Formula; Case; Theory; Remark; O 1s XPS binding energy shift (initial-state approximation) referenced to the mean of all O sites in the defect-free film [eV]; Initial-state contribution to the O 1s binding energy shift, referenced to the same atom with no defect present [eV]
a-InGaZnO₄; "O atom (bonded to 1 Ga and 3 Zn; 2.68 Å from the defect) at an O vacancy (charge +2; the missing O was bonded to 2 In and 2 Zn; nearest metals Zn at 2.0 Å, In at 2.2 Å, In at 2.5 Å, Zn at 2.6 Å and Ga at 3.1 Å)"; r2SCAN; "not checked against measurements; a learned potential made the glass; includes a lasting rearrangement of the glass; without the cell's charged background, about 0.2 eV higher per unit of positive charge; with the core hole its sign may differ"; 0.71; 0.25